Simulation summary

crystal	system	method	remark	result
bilayer of α-In2Se3-type Al2Te3 (fourfold side up) on α-In2Se3-type Al2Te3 (fourfold side down) with its upper layer shifted 1/6 of the cell's long diagonal from AbBcA AbCcA stacking	sites lettered from the bottom, anions in capitals, AbBcA BcAaB is at 1/3	r2SCAN+rVV10	not checked against measurements	energy relative to AbBcA BcAaB stacking 53.89 meV per unit cell; interlayer spacing between the facing atomic planes 3.860 Å
a bilayer of α-In2Se3-type In2Te3 (fourfold side up) on α-In2Se3-type In2Te3 (fourfold side down) in AbBcA AbCcA stacking	sites lettered from the bottom, anions in capitals	rev-vdW-DF2	not checked against measurements; a layer's own planes slip at some shifts, so it may keep its form only by symmetry; a layer's own planes begin to slip between the stable stackings; sensitive to the choice of valence shells	energy relative to AbBcA BcAaB stacking 167.12 meV per unit cell